Simulation summary

Within r²SCAN with HSE06 band edges, substitutional H on the O site in quartz (silicon(IV) oxide) (P3₂21) (growth conditions giving the lowest defect formation energy) is found to have a defect formation energy of the +1 charge state for EF at the valence band edge of -1.62 eV, a defect formation energy of the 0 charge state for EF at the valence band edge of 3.36 eV and a defect formation energy of the -1 charge state for EF at the valence band edge of 8.64 eV.
Ce on Ge's site in zinc-blende GeSi (F-43m) (in the growth that favours it most) was studied in r²SCAN with HSE06 band edges, where its defect formation energy of the +2 charge state for EF at the valence band edge equals 4.31 eV, its defect formation energy of the 0 charge state for EF at the valence band edge equals 4.33 eV, its defect formation energy of the -1 charge state for EF at the valence band edge equals 4.88 eV, its defect formation energy of the -2 charge state for EF at the valence band edge equals 6.21 eV and its defect formation energy of the -3 charge state for EF at the valence band edge equals 7.89 eV.